First-principles data

Calculations on cleavage along a (100) plane doped with S at Cu sites in Cu (copper) (Fm-3m) (S areal density 3.92 nm⁻², i.e. 1 per 4 in-plane primitive cells, uncharged cell, interlayer spacing 1.79 Å at the cut) with RPBE on rescaled r2SCAN geometries (remark: not checked against measurements) yield an energy per unit cross-sectional area to cleave into two relaxed surfaces of 1.782 J/m^2.
Calculations on the band of the antisymmetric Si-H stretch of SiH3 bonded to Ge (one mode per cell) at the reacting site after the step Si2H6(g) → SiH3* + SiH3* (at two bonded surface atoms (bare Si and bare Ge)) on otherwise H-covered Si(110) (1.3 nm² cell) with PBEsol (remark: not checked against measurements; the product may have lower forms) yield an IR band intensity per simulation cell (electric field along the surface normal) of 1.8 km/mol.
Calculations on the Ga interstitial in ZrN (zirconium mononitride) (Fm-3m) with optB86b-vdW on r2SCAN geometries (remark: not checked against measurements; it pushes an atom of N off its site) yield a Ga defect formation energy (reference: elemental bulk Ga) of 8.16 eV.
With r²SCAN, we obtain for an In atom (bonded to 5 O; 3.57 Å from the defect) at an O vacancy (charge 0; the missing O was bonded to 1 In and 2 Ga; nearest metals Ga at 1.4 Å, In at 1.9 Å, Ga at 2.2 Å, In at 3.6 Å and Ga at 3.7 Å) in In-Ga-O in the amorphous phase (In:Ga at. ratio 1:1) (remark: not checked against measurements; a learned potential made the glass; with the core hole its sign may differ) an initial-state contribution to the In 1s binding energy shift from the average over In atoms in the defect-free film of 0.46 eV and a ΔEB(In 1s, initial state) with respect to the same site in the defect-free cell of 0.05 eV.
Calculations on Sb occupying Si sites at the coincidence-lattice interface of tetragonal MoSi₂(110) against N-terminated TaN(0001) (WC structure) (interfacial solute density of one atom per 0.71 nm², 4:9 surface cells in coincidence at 0.1°, TaN side strained by 2.8% and 2.5%) with RPBE (remark: the same calculation in r2SCAN missed its lab check; an idealized interface, with no sites tried inside the TaN; the fracture surfaces are metastable) yield a solute-induced change in the work of separation per solute atom in the Rice-Wang model, solute on the MoSi₂ side after fracture (negative = embrittling) of -1.71 eV.
Calculations on an O vacancy near the interface of amorphous La2O3 on amorphous HfO2 (3.5 Å into the amorphous La2O3 from interface 1, at a site bonded to 4 La) with HSE06 (remark: one site in one model) yield a total spin magnetic moment (q = -1) of 1 μ_B, a R_min(La-La) across the vacancy (charge -1) of 3.73 Å and a highest Hirshfeld atomic spin density, on La, q = -1 of 0.26 μ_B.
Calculations on Sr on La's site in rhombohedral LaAlO3 (R-3c) (in its lowest form at each charge) with HSE06 (remark: rough, as the host's stress is far from linear; the supercell may bias an open shell's anisotropy; not checked against measurements) yield a hydrostatic strain-induced shift in formation energy for charge state q = +1 at ΔV/V = -1.5%, with EF at the valence band maximum of 23 meV, a hydrostatic strain-induced shift in formation energy for charge state q = +1 at ΔV/V = +1.5%, with EF at the valence band maximum of -28 meV, a formation enthalpy change of the defect in charge state +1 with +2% equibiaxial strain in the (001) plane, Fermi energy at the valence-band edge of -100 meV, a change in defect formation energy at -1% strain under uniaxial stress along [100] for charge state +1, most favorable orientation, Fermi level at the VBM of 55 meV and a change in defect formation energy at +1% strain under uniaxial stress along [100] for charge state +1, most favorable orientation, Fermi level at the VBM of 19 meV.
With RPBE ΔSCF on r2SCAN+rVV10 geometries, we obtain for an O atom (bonded to 3 Ta of the surface; one of 4 alike) of reacted RuO4 (split into Ru (on Ta) and 4 × O (on Ta)) on bare θ-TaN(0001), ending in Ta (coverage 1.12 per nm²) (remark: not checked against measurements; the surface is metastable, as it has a lower form; other products may be lower) a ΔBE(O 1s) vs. O bonded to Ru in RuO₄(g) (adsorbate-free surface work function Φ added) of -3.69 eV.